Calculated properties

LDA gives Al₂InSe₂S₂ (Cm) (remark: doubtful: it includes the strain energy of another functional's geometry) a ΔE_mix vs. C2/m In₃Se₂S₂ and C2/m Al₃Se₂S₂ of 31.38 meV atom⁻¹.